DFT results

* a free-standing (111) film of 5 cation layers cut from non-polar orthorhombic (Pbcn) ZrO2, indexed on a 5.0 × 5.6 × 5.2 Å cell, with 2 × (O replaced by NH) on each face per 48 Å² cell: r²SCAN+rVV10 (remark: not checked against measurements; the Pbcn crystal isn't quite a minimum; it may have no barrier to the lower form; only metastable) ⟨dM–O⟩ for surface μ_3-O 2.17 Å, mean Bader charge qB of μ_3-O at the surface -1.34 e
* free-standing (011) slab of polar orthorhombic (Pca21) HfO2 with 8 cation layers, top and bottom surfaces each with 5 adsorbed H2O per 37 Å² cell, polar direction c: r²SCAN+rVV10 (remark: not checked against measurements) mean bond length of oxygen with 3 cation neighbours on the positively polarised face 2.08 Å, mean QTAIM charge of O with 3 nearest-neighbour cations at the polarisation's positive face -1.30 e, average length of the bond from OH to its 1 coordinating metal ion at the positive polar termination 2.11 Å, average Bader charge of OH coordinated to 1 cation on the positively polarized surface -0.68 e, ⟨d(M–OH)⟩ for μ_2-OH on the P+ face 2.15 Å, mean Bader charge on OH bonded to 2 cations at the positive polar face -0.70 e
* freestanding (211)-oriented antipolar Pbca Hf0.5Zr0.5O2 thin film with a thickness of 5 cation layers, indices defined for lattice constants 10.0, 5.2, 5.1 Å, hafnium and zirconium occupying alternate planes, double-sided adsorption with 8 H2O per side in a 90 Å² cell: r²SCAN+rVV10 (remark: not checked against measurements; some molecules are loosely bound and turn easily; sensitive to the arrangement of H) average bond length of 3-fold coordinated O at the surface with the lower vacuum level 2.13 Å, mean Bader charge on O atoms coordinated by 3 cations on the lower-vacuum-level face -1.32 e, average bond length of 4-fold coordinated O at the surface with the lower vacuum level 2.17 Å, mean Bader charge on O atoms coordinated by 4 cations on the lower-vacuum-level face -1.34 e, average bond length of OH bonded to 1 cation on the surface with the lower vacuum level 2.15 Å, average Bader charge q(OH) at sites with 1 nearest-neighbour cation on the face of lower vacuum level -0.71 e